Computed values

DFT-r2SCAN run on Ga2YCa [Amm2] finished: absorption of a small sphere in water (400 to 700 nm) = 21 μm²/μm³, absorption of a small sphere in water (700 to 1350 nm) = 6.7 μm²/μm³